* SrSi₆N₈(110) slab (Imm2, #44), top layer a half-occupied layer of Sr, then N, from the bulk band edges: HSE06 valence band maximum below the vacuum level 5.18 eV
* chromatite (CaCrO₄), (100) slab, top layer O, then CaCrO₂, from the bulk band edges: HSE06 valence band maximum below the vacuum level 8.62 eV
* orthorhombic Ba₂SiO₄ (Pnma, #62), substitutional nitrogen on the oxygen site (N(O)), Wyckoff position 4c at (0.49, 0.25, 0.58): r²SCAN with HSE06 band edges unpaired electron count at charge +2 1, unpaired electron count at charge +1 0.00, unpaired electron count at charge 0 1, unpaired electron count at charge -1 0.00
* Ni₃Te₂Se₄(100) slab (C2/m, #12), top layer Te, then Ni: r²SCAN mean in-plane tensile surface stress 2.1 N/m
* calcium ferrite-type MgAl₂O₄, hydrogen in an interstitial position (Hᵢ): r²SCAN with HSE06 band edges (+/-) thermodynamic transition level above the valence band edge 4.72 eV, (+/-) thermodynamic transition level below the conduction band edge 2.41 eV
* La₂RhAl₃(10-10) slab (P6₃/mmc, #194), top layer 2 La, then Al: r²SCAN surface relaxation Δz of the outer La atoms (relative to the slab center, outward positive) 0.09 Å
* Gd2WO6 (P212121), (001) surface, ending in O over O, O and W: r²SCAN surface relaxation Δz of the outer O atoms (relative to the slab center, outward positive) 0.44 Å
* C₁₀H₈Dy₂N₄O₁₄S (C2/c, #15), missing nitrogen atom (V(N)): HSE06 (remark: 4f levels left out) (+/0) thermodynamic transition level above the valence band edge 1.10 eV, (+/0) thermodynamic transition level below the conduction band edge 3.41 eV, (0/-) thermodynamic transition level above the valence band edge 3.41 eV, (0/-) thermodynamic transition level below the conduction band edge 1.11 eV
* alpha-quartz SiO2 (P3221), Mg on Si's site next to interstitial Li: HSE06 (remark: the host may rearrange around Mg_Si(0)) binding energy Eb (energy cost of separating the pair) for neutral defects 7.01 eV
* ordered Hf₀.₅Zr₀.₅O₂ (Pc, #7), tantalum–yttrium defect pair (Ta(Hf)–Y(Zr)), atomically ordered alloy: PBE0 (remark: some electrons of Ta_Hf–Y_Zr(-3) may be the host's own; some electrons of Ta_Hf–Y_Zr(-4) may be the host's own) (3-/4-) thermodynamic transition level above the valence band edge 5.70 eV
* NaGaBr₄(100) slab (Pnma, #62), top layer 2 Br, then Na, from the bulk band edges: HSE06 valence band maximum below the vacuum level 7.68 eV
* MgAgSb (I-4c2), interstitial Sb, in the growth that favours it most: r²SCAN with HSE06 band edges (remark: further charges may be stable) defect formation energy with EF halfway between the VBM and CBM 2.83 eV
* K₃AlAs₂ (P-1, #2), substitutional vanadium on the aluminum site, 2i Wyckoff site with reduced coordinates (0.17, 0.11, 0.51): r²SCAN+rVV10 with HSE06 band edges emission FWHM at room temperature for electron capture in charge state +2 0.31 eV
* Cu(OH)Cl (P2₁/c, #14): r²SCAN+rVV10 total magnetic moment per atom 0.00 μB per atom
* CuIn2PSe2 (I-4m2), (116) surface, ending in Se over CuIn2P, from the bulk band edges: HSE06 electron affinity χ 4.60 eV
* Sr₂Pd₃Ge(10-11) slab (R-3m, #166), top layer a half-occupied layer of Pd, then Sr: r²SCAN surface relaxation Δz of the outer Pd atoms (relative to the slab center, outward positive) -0.44 Å
* CuInW₂O₈ (C2/c, #15), substitutional tin on the indium site (Sn(In)), Δμ at the growth limit of lowest defect ΔHf: r²SCAN with HSE06 band edges (remark: further charges may be stable) defect formation energy with EF halfway between the VBM and CBM 1.12 eV
* BaCuTeF (P4/nmm, #129), neutral missing copper atom (V(Cu)), Cu-rich conditions: r²SCAN formation energy without structural relaxation -0.02 eV
* BiMg₂O₂(PO₄) (Pnma, #62), substitutional fluorine on the oxygen site (F(O)), Wyckoff 8d, x = 0.0, y = 0.5, z = 0.83: HSE06 (+/-) thermodynamic transition level above the valence band edge 3.99 eV, (+/-) thermodynamic transition level below the conduction band edge 1.10 eV
* witherite (BaCO₃) (Pnma, #62), copper in an interstitial position (Cuᵢ): HSE06 (2+/+) thermodynamic transition level above the valence band edge 0.95 eV, (2+/+) thermodynamic transition level below the conduction band edge 5.32 eV, (+/-) thermodynamic transition level above the valence band edge 4.69 eV, (+/-) thermodynamic transition level below the conduction band edge 1.58 eV
* Cs₃Pr₂PmS₆ (C2/m, #12), substitutional nitrogen on the sulfur site (N(S)), 8j, frac. coords. 0.23 0.34 0.69: r²SCAN+rVV10 with HSE06 band edges (remark: further charges may be stable) unpaired electron count at charge +2 1, unpaired electron count at charge +1 0.00, unpaired electron count at charge -1 0.00
* wurtzite AlN (P63mc), P on N's site: HSE06 (remark: further charges may be stable) (+/0) thermodynamic transition level above the valence band edge 0.95 eV, (+/0) thermodynamic transition level below the conduction band edge 4.65 eV
* Li₈PbO₆ (R-3, #148), substitutional fluorine on the oxygen site (F(O)): HSE06 (+/0) thermodynamic transition level above the valence band edge 3.25 eV, (+/0) thermodynamic transition level below the conduction band edge 0.83 eV, (0/-) thermodynamic transition level above the valence band edge 3.30 eV, (0/-) thermodynamic transition level below the conduction band edge 0.79 eV
* Pd₃P₂S₈ (P-3m1, #164), substitutional nitrogen on the sulfur site (N(S)), 6i Wyckoff site with reduced coordinates (0.18, 0.82, 0.19): r²SCAN+rVV10 with HSE06 band edges unpaired electron count at charge +1 0.00, unpaired electron count at charge 0 1, unpaired electron count at charge -1 0.00